Computed values

PBEsol on HSE06 geometries predicts that an N vacancy (charge 0; spin moment 1 μB; 4.4 Å into the GaN from the interface; nearest its centre are Ga at 1.9 Å, Ga at 1.9 Å and Ga at 1.9 Å) in a stack of SiO2 layer on the (1-100) surface of GaN (remark: atoms' shifts narrowly missed their lab check; one small model of the interface) has an initial-state Ga 2p binding-energy shift caused by the defect (mean over 3 atoms 1.9 Å from the defect's centre, the lower in value of 2 sorts there) of 0.31 eV, an initial-state Ga 2p binding-energy shift caused by the defect (one atom 1.9 Å from the defect's centre, the higher in value of 2 sorts there) of 0.39 eV, an initial-state N 1s binding-energy shift caused by the defect (one atom 3.0 Å from the defect's centre) of 0.15 eV, an initial-state N 1s binding-energy shift caused by the defect (mean over 3 atoms 3.1 Å from the defect's centre, the lower in value of 2 sorts there) of 0.08 eV, an initial-state N 1s binding-energy shift caused by the defect (mean over 2 atoms 3.1 Å from the defect's centre, the higher in value of 2 sorts there) of 0.15 eV and an initial-state N 1s binding-energy shift caused by the defect (mean over 4 atoms 3.2 Å from the defect's centre, the lower in value of 2 sorts there) of -0.02 eV.
PBEsol on HSE06 geometries gives an N vacancy (charge +3; 3.3 Å into the GaN from the interface at the N face (000-1) of GaN; nearest its centre are Ga at 2.4 Å, Ga at 2.4 Å and Ga at 2.4 Å) in a stack of slab of GaN with Si3N4-covered polar faces (remark: atoms' shifts narrowly missed their lab check; one small model of the interface) an initial-state Ga 2p binding-energy shift caused by the defect (one atom 2.4 Å from the defect's centre, the lower in value of 2 sorts there) of 1.82 eV, an initial-state Ga 2p binding-energy shift caused by the defect (mean over 2 atoms 2.4 Å from the defect's centre, the higher in value of 2 sorts there) of 1.96 eV, an initial-state Ga 2p binding-energy shift caused by the defect (one atom 2.6 Å from the defect's centre) of 1.68 eV, an initial-state N 1s binding-energy shift caused by the defect (one atom 2.7 Å from the defect's centre) of 1.70 eV, an initial-state N 1s binding-energy shift caused by the defect (one atom 3.1 Å from the defect's centre) of 1.37 eV and an initial-state N 1s binding-energy shift caused by the defect (mean over 4 atoms 3.2 Å from the defect's centre) of 1.33 eV.